{"compound": "Pd3AuZn4(1 1 0) slab", "space_group": "No. 123", "system": "film thickness 10.2 Å", "method": "DFT-r2SCAN", "remark": "doubtful", "density of states within about 0.2 eV of the Fermi level [states/eV per atom]": 0.306}
{"compound": "TaMoS3Se", "space_group": "P-3m1", "system": "neutral Mo vacancy, 36-atom cell", "method": "r²SCAN+rVV10", "mean outward shift of the defect site's first shell of neighbours [Å]": 0.062, "largest shift of a host atom [Å]": 0.332}